Simulation summary

- ordered Ti2In0.5Ga0.5 [C2/m, #12]: HSE06 density of states within about 0.2 eV of the Fermi level 0.447 states/eV per atom
- MgInSnBi, (110) film, about 7 Å thick (on the ordered crystal's own axes): optB86b-vdW density of states within about 0.2 eV of the Fermi level 0.561 states/eV per atom
- NiCu3Al [R3m, #160]: r2SCAN density of states within about 0.2 eV of the Fermi level 0.486 states/eV per atom, largest spin moment on one atom 0.300 μB
- IrPdSi2 [Pmc21, #26], (110) surface plane, 9.0 Å thick film: r2SCAN+SOC density of states within about 0.2 eV of the Fermi level 0.382 states/eV per atom